Computed values

Crystal & Symmetry & Method & Remark & Highest phonon wavenumber at q = 0 (without LO–TO splitting) [cm^-1] \\
\hline
CaMgO4 & P21/c & MACE-MPA-0+D3(BJ) (machine-learned potential) & without LO-TO splitting & 813 \\
ZnSnO$_3$ & C2/m, No. 12 & DFT-LDA & without LO-TO splitting & 683 \\
Ga2AlAs2Sb & Pmn21 & PET-OMAD-S (machine-learned potential) & without LO-TO splitting & 353 \\
Pb2CGe & R3m & SevenNet-l3i5 (machine-learned potential) & without LO-TO splitting & 399 \\